First-principles data

Calculations on Cu3LiNi3Sn (No. 38) (biaxially strained by -1.6% in the (100) plane) with GGA-PBEsol yield an atomic volume of 11.9 Å³/atom.

Calculations on CaO6SnZr2 (No. 123) (under 4 GPa) with GGA-PBEsol yield an atomic volume of 13.6 Å³/atom.

Calculations on HfMgTa2 (No. 25) (under 8 GPa) with PET-OMAD-S (machine-learned potential) yield an atomic volume of 17.9 Å³/atom.

Calculations on CN3Ti4 (No. 12) with GFN1-xTB (tight binding) yield an atomic volume of 9.4 Å³/atom.

With GGA-PBE, we obtain for AgAl5Ti2 (No. 3) an atomic volume of 16.6 Å³/atom.

Calculations on NbSi4W (No. 12) (biaxially strained by -2% in the (001) plane) with GGA-PBEsol yield an atomic volume of 13.5 Å³/atom.

Calculations on CrMo3N4 (No. 164) (uniaxial strain ε = +0.8% along [1-100]) with r²SCAN yield an atomic volume of 9.5 Å³/atom.

Calculations on GaAl3As4 (Amm2) (+1.5% uniaxial strain along [100]) with r2SCAN+D3(BJ)-ATM yield an atomic volume of 22.8 Å³/atom.

With PBE+U, we obtain for CrFe4Li5O10 (No. 166) an atomic volume of 9.4 Å³/atom.

With WC, we obtain for HgMgS2 (No. 115) an atomic volume of 24.4 Å³/atom.

Calculations on Al2Mg3O6 (No. 160) (biaxially strained by +1.6% in the (0001) plane) with GGA-PBEsol yield an atomic volume of 10.7 Å³/atom.

With SevenNet-l3i5 (machine-learned potential), we obtain for BiGaIn2P2 (No. 156) an atomic volume of 28.4 Å³/atom.